crystal & symmetry & functional & average distance from the Ta site to its 10 nearest neighbors [angstrom] \\
\hline
ordered WTaGe1.5Si2.5 & No. 6 & r2SCAN meta-GGA & 2.691 \\